r²SCAN run on MnPt6Zn5 (Cmmm) (remark: metallic, and in good metals electrons carry most of the heat) finished: B/G = 2.72, longitudinal sound velocity = 4.37 km s⁻¹, shear wave velocity = 2.17 km s⁻¹, Debye velocity = 2.44 km s⁻¹, T_D = 299 K, minimum lattice thermal conductivity = 0.82 W/m·K
r²SCAN run on La8Ge5Sb (I-4) (remark: metallic, and in good metals electrons carry most of the heat) finished: B/G = 1.82, longitudinal sound velocity = 3.81 km s⁻¹, shear wave velocity = 2.14 km s⁻¹, Debye velocity = 2.38 km s⁻¹, T_D = 228 K, minimum lattice thermal conductivity = 0.46 W/m·K
r²SCAN run on CaRh4Ge2 (P4_2/mnm) (remark: metallic, and in good metals electrons carry most of the heat) finished: B/G = 2.72, longitudinal sound velocity = 5.32 km s⁻¹, shear wave velocity = 2.65 km s⁻¹, Debye velocity = 2.97 km s⁻¹, T_D = 349 K, minimum lattice thermal conductivity = 0.92 W/m·K
r2SCAN+rVV10 run on Hg3ZrSe2Br6 (P21/c) finished: B/G = 2.32, longitudinal sound velocity = 2.48 km s⁻¹, shear wave velocity = 1.30 km s⁻¹, Debye velocity = 1.45 km s⁻¹, T_D = 139 K, minimum lattice thermal conductivity = 0.29 W/m·K
r²SCAN run on Sr2Fe2OS2F2 (I4/mmm) finished: B/G = 1.83, longitudinal sound velocity = 5.47 km s⁻¹, shear wave velocity = 3.08 km s⁻¹, Debye velocity = 3.42 km s⁻¹, T_D = 403 K, minimum lattice thermal conductivity = 1.0 W/m·K
r2SCAN+U run on BaDyFe4O7 (P1) finished: B/G = 3.26, longitudinal sound velocity = 5.18 km s⁻¹, shear wave velocity = 2.42 km s⁻¹, Debye velocity = 2.72 km s⁻¹, T_D = 337 K, minimum lattice thermal conductivity = 0.97 W/m·K
r²SCAN run on Y5Ir (C2/m) (remark: metallic, and in good metals electrons carry most of the heat) finished: B/G = 1.63, longitudinal sound velocity = 3.82 km s⁻¹, shear wave velocity = 2.22 km s⁻¹, Debye velocity = 2.46 km s⁻¹, T_D = 238 K, minimum lattice thermal conductivity = 0.49 W/m·K
r2SCAN+rVV10 run on SbTe2Se6 (C2/m) (remark: metallic, and in good metals electrons carry most of the heat) finished: B/G = 2.27, longitudinal sound velocity = 2.96 km s⁻¹, shear wave velocity = 1.56 km s⁻¹, Debye velocity = 1.75 km s⁻¹, T_D = 172 K, minimum lattice thermal conductivity = 0.37 W/m·K
r²SCAN run on Ca2Cu4SbAs3 (P-4m2) (remark: metallic, and in good metals electrons carry most of the heat) finished: B/G = 2.45, longitudinal sound velocity = 4.59 km s⁻¹, shear wave velocity = 2.36 km s⁻¹, Debye velocity = 2.64 km s⁻¹, T_D = 297 K, minimum lattice thermal conductivity = 0.74 W/m·K
r2SCAN+rVV10 run on GeOF2 (Pnna) finished: B/G = 0.98, longitudinal sound velocity = 2.41 km s⁻¹, shear wave velocity = 1.59 km s⁻¹, Debye velocity = 1.74 km s⁻¹, T_D = 213 K, minimum lattice thermal conductivity = 0.53 W/m·K
r²SCAN run on ZrNiRhAu (Pmmm) (remark: metallic, and in good metals electrons carry most of the heat) finished: B/G = 2.20, longitudinal sound velocity = 5.09 km s⁻¹, shear wave velocity = 2.71 km s⁻¹, Debye velocity = 3.02 km s⁻¹, T_D = 363 K, minimum lattice thermal conductivity = 0.95 W/m·K
r2SCAN+rVV10 run on Ba3SnO (Imma) finished: B/G = 1.58, longitudinal sound velocity = 3.72 km s⁻¹, shear wave velocity = 2.18 km s⁻¹, Debye velocity = 2.42 km s⁻¹, T_D = 226 K, minimum lattice thermal conductivity = 0.44 W/m·K